Crystal  Functional  Minimum adsorbate–surface O–Ru distance [angstrom]  Minimum adsorbate–surface C–Ru distance [angstrom]  Longest C-C bond length in the adsorbate [angstrom]  Length of the C–O bond in the adsorbed state [angstrom]
cyclo-C(CH2CH3)(O)CCCCH adsorbed on Ru(10-15)  rev-vdW-DF2  2.05  2.07  1.54  1.49